Computed values

palladium sulfide PdS2 [P6_3/mmc, hexagonal] by DFT-PBEsol (remark: doubtful: it includes the strain energy of another functional's geometry) → relative energy vs. the Pbca polymorph 359.4 meV atom⁻¹
hafnium oxide HfO2 [P4_2/nmc, tetragonal] by DFT-PBE → relative energy vs. the Pbca polymorph 46.32 meV atom⁻¹
ReO3-type WO3 by PET-OMat-S (machine-learned potential) → relative energy vs. the Pbca polymorph 0.000 meV atom⁻¹
rutile TiO2 [P4_2/mnm, tetragonal] by DFT-PBEsol → relative energy vs. the Pbca polymorph 12.90 meV atom⁻¹
cadmium arsenide CdAs [P6_3mc, hexagonal] by LAK (remark: doubtful: it includes the strain energy of another functional's geometry) → relative energy vs. the Pbca polymorph 305.8 meV atom⁻¹